At the r2SCAN level, an In atom (bonded to 4 O and 1 H; to 5 O without the defect; 1.89 Å from the defect) at an O vacancy holding two H (charge +2; as one H on metal and a hydroxyl; the missing O was bonded to 2 In, 1 Ga and 1 Zn; nearest metals In at 2.0 Å, Zn at 2.1 Å, Ga at 2.3 Å, In at 2.8 Å and Zn at 3.2 Å) in InGaZnO4 with an amorphous structure (remark: not checked against measurements; a learned potential made the glass; without the cell's charged background, about 0.2 eV higher per unit of positive charge; with the core hole its sign may differ) shows an initial-state In 1s core-level binding energy shift relative to the In average in the defect-free film of 0.12 eV and a defect-induced initial-state shift in the In 1s binding energy of the same atom of 0.51 eV.